Calculated properties

Compound; System; Functional; Remark; Result
methylated a-SiO2 slab modeling SiOCH, bearing 2.8 Si-CH3 groups and 1.4 OH groups per nm²; reaction O-H* + SiH(NMe2)3 → O-SiH(NMe2)2* + HNMe2 (SiH(NMe2)3 = tris(dimethylamino)silane), slab cell with a surface area of 1.45 nm²; HSE06-D3(BJ)//r2SCAN+rVV10; "r2SCAN+rVV10 missed its lab check on barriers; a higher saddle may lie on the way; one patch of a glass that a learned potential made; the slab may have a lower form"; "ETS − EIS, with the adsorbed state as initial state (IS) 0.53 eV; transition-state energy referenced to the reactants at infinite separation -0.39 eV"
Si(111), with one H on each top Si atom; etch step (*Si)GeH2F → *SiF + GeH2(g) (GeH2 leaving), 1.15 nm² cell; RPBE//r2SCAN+rVV10; "r2SCAN+rVV10 missed its lab check on barriers; the products lie above the transition state; the saddle covers only part of the step"; "kinetic barrier 1.41 eV; ΔE_overall (maximum of later-state minus earlier-state energy, incl. desorption) 1.41 eV"
bare Cu(111) surface; reaction SiMe3(NEt2) → SiMe3* + NEt2* (SiMe3(NEt2) = (diethylamino)trimethylsilane), slab cell with a surface area of 0.88 nm²; rev-vdW-DF2//r2SCAN+rVV10; "r2SCAN+rVV10 missed its lab check on barriers; crowded by its periodic images"; "ETS − EIS, with the adsorbed state as initial state (IS) 1.99 eV; transition-state energy referenced to the reactants at infinite separation 1.33 eV"
bare TiN(100); "reaction SiMe(NMe2)3 → C7H20N3Si* + H* (by C-H scission, on the surface's metal atoms; SiMe(NMe2)3 = tris(dimethylamino)(methyl)silane), 1.16 nm² cell"; rev-vdW-DF2//r2SCAN+rVV10; r2SCAN+rVV10 missed its lab check on barriers; "ETS − EIS, with the adsorbed state as initial state (IS) 1.66 eV; transition-state energy referenced to the reactants at infinite separation 0.66 eV"
Si0.5Ge0.5(100)-(2×1), with one H on each dimer atom; etch step (*Ge)2(*GeH)SiF + HF(g) + H2O(g) → (*Ge)2SiF2 + *GeH2 + H2O(g) (HF breaking the Si-Ge dimer bond, with H2O as the proton's relay), initial first coordination shell of one Si: F at 1.61 Å and Ge at 2.38, 2.39, 2.45 Å, in-plane cell area 1.22 nm²; ωB97M-V//r2SCAN+rVV10; "r2SCAN+rVV10 missed its lab check on barriers; a higher saddle may lie on the way; a lower path may exist; one random arrangement of the alloy; the saddle covers only a later part of the step"; "forward activation barrier starting from the adsorbed reactant 0.95 eV; energy of the TS referenced to the separated reactants 0.11 eV"
amorphous Si3N4 with 4.3 F and 4.3 NH per nm²; reaction RuO4 → RuO3* + O* (with further changes of bonds, opening one of the surface's Si-N bonds), 1.16 nm² cell; rev-vdW-DF2//r2SCAN+rVV10; "r2SCAN+rVV10 missed its lab check on barriers; a higher saddle may lie on the way; an unconfirmed saddle; its edge-sharing tetrahedra may be unusually reactive; one patch of a glass that a learned potential made; the slab has a lower form"; "ETS − EIS, with the adsorbed state as initial state (IS) 0.94 eV; transition-state energy referenced to the reactants at infinite separation 0.47 eV"
otherwise H-passivated Si(001)-2×1 surface; "reaction Si2H6(g) → SiH3* + SiH3* (dissociative adsorption; SiH3 goes to the Si atom and SiH3 to the Ga atom) at the two atoms of one dimer (bare Si and bare Ga), lateral cell area of 2.36 nm²"; rev-vdW-DF2//r2SCAN+rVV10; r2SCAN+rVV10 missed its lab check on barriers; "surface reaction barrier from the adsorbed reactant, E_act 0.48 eV; apparent barrier referenced to separated reactants 0.07 eV; reverse barrier 1.41 eV; Ea,overall (largest energy increase from any state to a later one) 0.48 eV"
amorphous WO3 slab with a surface OH density of 4.1 per nm², modeling the native oxide on tungsten; reaction Ru(PhEt)(Et-chd) → Ru(PhEt)* + Et-chd (Ru(PhEt)(Et-chd) = (1-ethyl-1,4-cyclohexadiene)(ethylbenzene)ruthenium), slab cell with a surface area of 1.46 nm²; rev-vdW-DF2//r2SCAN+rVV10; "r2SCAN+rVV10 missed its lab check on barriers; a lower path may exist; an electron probably moves on adsorption; crowded by its periodic images; from a constrained structure, not a true saddle; may be too low, as electrons probably enter the slab's coarsely sampled conduction band; one patch of a glass that a learned potential made; the adsorbed molecule is an ion"; ETS − EIS, with the adsorbed state as initial state (IS) 1.09 eV
clean CoSi2(111) whose top three atomic planes are Si, Co and Si, in that order; reaction SiMe3(NMe2) → SiMe3* + NMe2* (SiMe3(NMe2) = (dimethylamino)trimethylsilane), slab cell with a surface area of 1.10 nm²; RPBE//r2SCAN+rVV10; r2SCAN+rVV10 missed its lab check on barriers; "ETS − EIS, with the adsorbed state as initial state (IS) 1.50 eV; transition-state energy referenced to the reactants at infinite separation 1.95 eV"
H-covered Si(001)-2×1, with one P atom just under the site; "reaction Si3H8(g) + H* → SiH3* + Si2H6(g) (exchange with a surface group; the molecule's Si atom gives one of its own H atoms to the leaving group, and takes the surface's) at a surface Si atom, 2.36 nm² cell"; rev-vdW-DF2//r2SCAN+rVV10; "not checked against measurements; its electronic state is in doubt; other bonds change too"; "surface reaction barrier from the adsorbed reactant, E_act 1.55 eV; apparent barrier referenced to separated reactants 1.10 eV; ΔE‡_rev (adsorbed products) 1.66 eV; ΔE‡_overall, largest rise from any state to a subsequent one, desorption step included 1.55 eV"
H-terminated GaN(0001) apart from the reaction site; "reaction NH3(g) + CH3* → NH2* + CH4(g) (exchange with a surface group; the molecule's H atom bonds to the surface group's C atom, and the rest of the molecule stays on the surface) at a surface Sc atom next to Ga, H coverage of 3/4 monolayer, adjacent Ga-H group, surface supercell of 1.05 nm²"; RPBE//r2SCAN+rVV10; not checked against measurements; "surface reaction barrier from the adsorbed reactant, E_act 0.40 eV; apparent barrier referenced to separated reactants -0.83 eV; ΔE‡_rev (adsorbed products) 1.04 eV"
bare Mo(110); "reaction MeSH → SMe* + H* (by S-H scission; MeSH = methanethiol), 1.12 nm² cell"; RPBE//r2SCAN+rVV10; r2SCAN+rVV10 missed its lab check on barriers; "ETS − EIS, with the adsorbed state as initial state (IS) 0.19 eV; transition-state energy referenced to the reactants at infinite separation -0.68 eV"
hydrogen-covered Si0.75Ge0.25 (001) surface with 2×1 periodicity, apart from the reaction site; reaction Cl* + H* → HCl(g) (recombinative desorption) at neighbouring atoms of two dimers in one row (Si-Cl and Si-H), lateral cell area of 2.41 nm²; HSE06-D3(BJ)//r2SCAN+rVV10; "r2SCAN+rVV10 missed its lab check on barriers; a lower path may exist; one random arrangement of the alloy; the saddle may be that of another motion"; "forward reaction barrier, Ea,fwd 3.15 eV; ΔE‡_rev (adsorbed products) 0.04 eV; ΔE‡_overall, largest rise from any state to a subsequent one, desorption step included 3.18 eV"
hydroxylated monoclinic ZrO2(-111), with 4.5 bridging OH per nm²; "reaction C5H7O2* + H* → Hacac at a full inhibitor layer of acetylacetone (enol) (bound by Hacac + OH* → C5H7O2* + H2O; 3.0 per nm²), 1.33 nm² cell"; r2SCAN+rVV10; "this method missed its lab check on layers' densities and losses; a higher saddle may lie on the way; from a constrained structure, not a true saddle"; activation energy (E_act) 2.89 eV
otherwise clean Ge(001)-(2×1) with the first atom dimerised to one B atom; reaction Cl* + H* → HCl(g) (recombinative desorption) at neighbouring atoms of two dimers in one row (Ge-Cl and Ge-H), lateral cell area of 2.56 nm²; RPBE//r2SCAN+rVV10; r2SCAN+rVV10 missed its lab check on barriers; "forward reaction barrier, Ea,fwd 1.44 eV; ΔE‡_rev (adsorbed products) 0.28 eV; ΔE‡_overall, largest rise from any state to a subsequent one, desorption step included 1.44 eV"
hydroxylated α-Al2O3 substrate, (0001) face, bridging OH site density 15.3 nm⁻²; "reaction O-H* + O-Hf(OH)3* → (O)2Hf(OH)2* + H2O (condensation; following O-H* + HfCl4 → O-HfCl3* + HCl and then O-HfCl3* + H2O → O-HfCl2(OH)* + HCl and then O-HfCl2(OH)* + H2O → O-HfCl(OH)2* + HCl and then O-HfCl(OH)2* + H2O → O-Hf(OH)3* + HCl; the grafted Hf is bonded to one O and two OH of the surface), lateral cell area of 1.37 nm²"; r2SCAN+rVV10; not checked against measurements; "forward reaction barrier, Ea,fwd 0.65 eV; ΔE‡_rev (adsorbed products) 0.36 eV; ΔE‡_overall, largest rise from any state to a subsequent one, desorption step included 1.72 eV"
bare Co(0001); "reaction MoCp2H2 → C10H11Mo* + H* (by C-H scission; MoCp2H2 = bis(cyclopentadienyl)dihydridomolybdenum), 0.84 nm² cell"; optB88-vdW//r2SCAN+rVV10; "r2SCAN+rVV10 missed its lab check on barriers; a higher saddle may lie on the way; crowded by its periodic images; the adsorbed molecule has a nearly broken bond"; ETS − EIS, with the adsorbed state as initial state (IS) 0.55 eV
amorphous HfO2 with 6.7 OH per nm²; reaction O-H* + MoF6 → O-MoF5* + HF (with that O pulled off the surface), 1.19 nm² cell; optB88-vdW//r2SCAN+rVV10; "r2SCAN+rVV10 missed its lab check on barriers; a higher saddle may lie on the way; a lower path may exist; includes a rearrangement of the surface; one patch of a glass that a learned potential made; other bonds change too"; ETS − EIS, with the adsorbed state as initial state (IS) 0.98 eV
otherwise H-covered Ge(001)-2×1; "reaction SiH2* → Si* + H2(g) (elimination from an adsorbed fragment; the group's H leaves with one of its own H atoms) bridging the two atoms of one dimer (Ge and Ge), 2.56 nm² cell"; HSE06-D3(BJ)//r2SCAN+rVV10 with a CCSD(T) cluster correction; "not checked against measurements; a higher saddle may lie on the way; the saddle covers only part of the step"; "forward reaction barrier, Ea,fwd 1.84 eV; ΔE‡_rev (adsorbed products) 0.51 eV"
otherwise H-covered 4H-SiC(0001); "reaction CH3* → CH2* + H* (decomposition of an adsorbed fragment; the group's H moves to a surface Si atom that is two bonds from its site) at two neighbouring top atoms (Si-CH3 and bare Si), 0.98 nm² cell"; ωB97M-V//r2SCAN+rVV10 with a CCSD(T) cluster correction; r2SCAN+rVV10 missed its lab check on barriers; "forward reaction barrier, Ea,fwd 1.52 eV; reverse barrier 0.99 eV"
hydrogenated amorphous SiCN with 39 atomic percent hydrogen (simulated as Si36N22C28H54); reaction Si-CH3 + HCl → Si-Cl + CH4 of one molecule with one Si-CH3 bond, at the bond with the most stable TS found; rev-vdW-DF2 on r2SCAN+rVV10 geometries; "barely checked against measurements; the glass is a bond-switching model; probably about 0.2 eV too low, to judge by coupled cluster on molecules; a higher saddle may lie on the way"; activation energy relative to the molecule's lowest-energy state next to the bond 0.83 eV